HfO2 (hafnium oxide) in Pca21, no. 29, C_{O}–La_{Hf}, net charge -1, oxygen site of coordination number 4, defect symmetry C1; HSE06 at r2SCAN's lattice; carbon–oxygen bond distance in the defect center 1.560 Å
Al(N(CH3)2)2(dmap) adsorbed on Al-terminated Ni2Al3(10-11), dmap: 1-dimethylamino-2-propoxide; rev-vdW-DF2; vibrational zero-point energy change accompanying adsorption 0.05 eV; adsorbate-induced work function change, one adsorbate per 1.93 nm² -0.75 eV; highest adsorbate normal-mode frequency (harmonic approximation) 3039 1/cm
La on Si's site near the interface of nitrided SiO2 on the polar faces of 4H-SiC, 2.9 Å deep on the 4H-SiC side of interface 1, nitrided SiO2/Si-face 4H-SiC(0001); r²SCAN (remark: one site in one model); ε(0/-1) − E_VBM, 4H-SiC 0.83 eV
BAs (boron arsenide) in F-43m, no. 216, uniaxial strain εzz, z ⊥ (100), εxx = εyy = εxy = 0; HSE06 on r2SCAN geometries (remark: on a coarse k-mesh that may miss the band edges); energy gap Eg at the strain of maximum r2SCAN stress 0.00 eV
TiSi (titanium monosilicide) in Pnma, no. 62, Cr_{Ti} defect; r²SCAN (remark: not checked against measurements); Cr impurity formation energy, referenced to bulk Cr and bulk Ti 1.87 eV
outdiffusion of fluorine at the IrSi(011) surface with Si termination, axis convention b < a < c, 5.1 F atoms per nm² (4 per cell), most weakly bound atom from the most stable site within the top 2.15 Å below the surface to the most stable surface site, other atoms of the layer left on the surface; r2SCAN+rVV10 + harmonic transition-state theory on rescaled rev-vdW-DF2 geometries and vibrations (remark: not checked against measurements; a host atom moved far off its site; a lower route may have been missed); log₁₀ rate constant (s⁻¹) at 200 °C -7.0; log₁₀ rate constant (s⁻¹) at 300 °C -3.6; log₁₀ rate constant (s⁻¹) at 400 °C -1.1
hydroxylated α-cristobalite SiO2(101) with 4.9 single silanols per nm², reaction O-SiMe(OMe)2* + O3 → O-Si(OMe)2(OOOMe)* (oxidant's insertion; following O-H* + SiMe(OMe)3 → O-SiMe(OMe)2* + MeOH; the grafted Si is bonded to one O of the surface), periodic surface cell, 1.63 nm²; rev-vdW-DF2//r2SCAN+rVV10 (remark: not checked against measurements; a spin crossing wasn't calculated; one determinant describes ozone poorly; other bonds change too); energy barrier measured from the adsorbed state 1.00 eV; ETS relative to separated reactants 0.75 eV; reverse barrier 3.28 eV; max(Ej − Ei) over all states i and later states j of the reaction path 1.00 eV
perovskite-type BaTiO3 incorporating 1 Al on the Ti sublattice and 1 H in the interstices per 8 formula units, lowest-energy config. found, stress = 0, SG P1, pseudocubic a ≤ b ≤ c; GGA-PBEsol (remark: the same calculation in PBEsol on the r2SCAN+rVV10 structure missed its lab check); optical dielectric constant ε_opt (E ∥ a) 5.93; high-frequency dielectric constant along b 5.71; high-frequency dielectric constant along c 5.59